Calculated properties

crystal & system & theory & remark & result \\
\hline
aqueous Si–N bond cleavage in Si(NHSiH3)2(OH)-NHSiH3 (Si3N4 cluster model) by H2O with the assistance of H3PO4 & 3 further explicit waters, etchant at 1 mol/L, associative path & ωB97M-V/C-PCM//B3LYP-D4 & this method missed its lab check; the change with temperature is unreliable; ωB97M-V's Si-N barriers are far below those from measured etch rates & log10 of the Eyring rate per bond in s⁻¹ (80 °C, 1 mol/L of etchant) 1.2; log10 of the Eyring rate per bond in s⁻¹ (160 °C, 1 mol/L of etchant) 1.2 \\
β-N4Si3 & oxygen–aluminum defect pair (O_i–Al_Si), charge -1, atom: N with 1 O at 1.51 Å, 2 Si at 1.74 Å and 1 Al at 1.95 Å, 1.5 Å from the defect & DFT (r2SCAN) & - & Bader charge of N (ground state) -1.58 e; change in the Bader charge of N (from the perfect crystal) 0.73 e \\